Calculated properties

Measurements on unstrained Rh (Fm-3m) find a band gap of 0 eV (a metal, no gap). We ran HSE06 on hexagonal rhodium (P63/mmc) (under biaxial strain of +2% in the (0001) plane) and found that its theoretical band gap is 0.00 eV.

Experiment gives unstrained V2O5 (Pmmn) a band gap of 2.1 eV. When B-vanadium pentoxide (C2/c) (under +1.5% shear between [001] and [010]) is calculated with evGW0@PBEsol, the theoretical band gap is 3.10 eV.

We ran evGW0@r2SCAN on Li2TlAsI6 (R-3) (+2% uniaxial strain along [0001], other dimensions held) and found that its theoretical band gap is 3.34 eV.

We ran HSE06 on orthorhombic Mg3ScS4 (Cmmm) and found that its theoretical band gap is 0.00 eV.

Experiment gives unstrained GeO2 (hexagonal, quartz type, P3121) a band gap of 6.6 eV. We ran r2SCAN+D3(BJ) on alpha-quartz germanium dioxide (under biaxial strain of +1.5% in the (0001) plane) and found that its theoretical band gap is 4.20 eV.

We ran RS-DDH on tetragonal AuBS2 (I-42d) and found that its theoretical band gap is 2.24 eV.

When trigonal La2Ag3NiAl2 (P3m1) (cell parameters taken from La2Pd3NiAl2) is calculated with HSE06, the theoretical band gap is 0.00 eV.

When rhombohedral Hg7S6Se (R3m) (cell parameters taken from Cd7S6Se) is calculated with HSEsol+SOC, the theoretical band gap is 0.00 eV.

When In3GaAl2As6 (P-4m2) is calculated with PBEsol, the theoretical band gap is 0.36 eV.

As measured, La2O3 (P-3m1) has a band gap of 5.4 eV. We ran M06-SX on tetragonal lanthanum oxide (P42/mcm) and found that its theoretical band gap is 2.40 eV.

We ran PBEsol on cubic CaPbScIn (F-43m) and found that its theoretical band gap is 0.00 eV.

We ran GW (G0W0 from r2SCAN) on In2Al3As5 (R3m) and found that its theoretical band gap is 1.67 eV.